Computed values

* bare (110) face of tungsten, reaction Hf(OiPr)4 → C12H27HfO4* + H* (by C-H scission; Hf(OiPr)4 = tetraisopropoxohafnium) at a full inhibitor layer of (dimethylamino)trimethylsilane (bound by SiMe3(NMe2) → SiC5H14N* + ½ H2; 2.0 per nm²), surface cell area 1.48 nm²: r²SCAN+rVV10 (remark: an unconfirmed saddle; the inhibitors move aside, over an unknown barrier) TS bond length of the reacting C–H pair 1.47 angstrom, TS bond length of the reacting H–W pair 1.83 angstrom, TS bond length of the reacting C–W pair 2.43 angstrom
* bare Ru(0001), reaction Hf(NMe2)4 → C8H23HfN4* + H* (by C-H scission; Hf(NMe2)4 = tetrakis(dimethylamido)hafnium) at a full inhibitor layer of 1,3-dimethylimidazol-2-ylidene (bound by IMe → C5H7N2* + ½ H2; 3.8 per nm²), less one molecule per cell,, 1.57 nm² cell: r²SCAN+rVV10 TS bond length of the reacting C–H pair 1.56 angstrom, TS bond length of the reacting H–Ru pair 1.64 angstrom, TS bond length of the reacting C–Ru pair 2.40 angstrom